DFT results

MS0 predicts that orthorhombic IrCoTi2Ge2 in Pmc21, no. 26 (remark: doubtful: it includes the strain energy of another functional's geometry) has an excess enthalpy over a mechanical mixture of Pnma TiIrGe and Pnma TiCoGe of 0.005 meV/atom.